Si, substitutional silver dopant, charge 0, spin 1/2, about Cs symmetry, nucleus: Si with 3 Si at 2.33 to 2.35 Å and 1 Ag at 2.47 Å, with the most spin, mean of 2 alike; HSE06 (remark: not the lowest state that a search found; not HSE06's ground state; may be spin-contaminated; sensitive to the k-mesh); atomic spin population (Voronoi partitioning): 0.255 electrons; integrated s spin density inside the atomic PAW sphere: 0.015 electrons; p-orbital spin population in the atom's PAW sphere: 0.099 electrons; d-projected spin magnetization within the atom's PAW sphere: 0.001 electrons